Simulation summary

- Pt3CuAl2 (P4/mmm): MACE-MPA-0 (machine-learned potential) lowest optical phonon at the zone centre (negative if imaginary) 60.79 cm⁻¹
- hexagonal Cd₂CoSn (P6₃/mmc): MACE-MPA-0 (machine-learned potential) lowest optical phonon at the zone centre (negative if imaginary) 63.38 cm⁻¹
- cubic IrMnTe (F4̄3m): hybrid DFT (HSE06) lowest optical phonon at the zone centre (negative if imaginary) 159.6 cm⁻¹
- tetragonal O₅PV (P4/nmm): PET-OMat-S+D3(BJ) (machine-learned potential) lowest optical phonon at the zone centre (negative if imaginary) 16.25 cm⁻¹